Tl4NpSe4 in C2/m was studied in r2SCAN+rVV10, where its magnetic moment equals 0.3 μB per atom.
HfTiC in #59 was studied in r2SCAN, where its average QTAIM charge of Hf equals 0.74 e, its average QTAIM charge of Ti equals 1.48 e and its average QTAIM charge of C equals -2.23 e.
C8H12ClN3O3S in #4 was studied in r2SCAN+rVV10 shifted to the HSE06 gap, where its threshold energy for direct absorption of 1 per micrometer equals 4.10 eV, its calculated absorption onset relative to the band gap equals 0.03 eV, its threshold energy for direct absorption of 10 per micrometer equals 4.26 eV, its 589 nm absorption coefficient due to k-conserving transitions equals 0.00 per μm and its theoretical maximum power conversion efficiency of a 0.5 μm thick solar cell from direct absorption equals 0.0 %.
KZnIn6 in P4/mmm was studied in r2SCAN, where its imaginary part of the interband dielectric function at 0.5 eV equals 105, its imaginary part of the interband dielectric function at 0.75 eV equals 74, its imaginary part of the interband dielectric function at 1 eV equals 45, its imaginary part of the interband dielectric function at 1.25 eV equals 37, its imaginary part of the interband dielectric function at 1.5 eV equals 30 and its imaginary part of the interband dielectric function at 2 eV equals 19.
Mn(CO3)(SO4) in #11 was studied in HSE06, where its calculated energy band gap equals 2.2 eV.
The 119Sn Mössbauer resonance in RuZnSn4 in #140 was studied in r2SCAN, where its Sn Mössbauer isomer shift with respect to CaSnO3 or SnO2 equals 2.11 mm/s, its quadrupole splitting (QS) at the Sn site equals -0.52 mm/s, its V_zz(Sn) equals 5.52 ×10²¹ V/m² and its quadrupole asymmetry parameter for tin equals 0.96.
NbCoB3 in Cmcm was studied in r2SCAN, where its formation energy from the elements equals -0.6 eV atom⁻¹.
Within r2SCAN+rVV10, CsScSnI6 in #149 is found to have a formation energy from the elements of -1.2 eV atom⁻¹.
Pt2TiGa in #59 was studied in r2SCAN, where its colour parameter L* equals 76, its CIELAB red-green coordinate a* equals 3, its yellowness (b*) equals -1 and its CIELAB chroma C* equals 4.
Li2ZnW2O8 in #2 was studied in r2SCAN+SOC, where its magnitude of the valence-band spin splitting equals 0.00 meV, its valence-band spin-splitting coefficient α equals 0.00 eV Å, its SOC-induced conduction-band spin splitting equals 0.00 meV and its CB spin-splitting coefficient α equals 0.00 eV Å.
Within r2SCAN, LaRhPtP2 in #129 is found to have a formation energy from the elements of -1.2 eV atom⁻¹.
Within r2SCAN+rVV10, La6PdSe5 in #12 is found to have a product of resistivity and electron mean free path along the least favourable axis of 55.0 ×10⁻¹⁶ Ω m².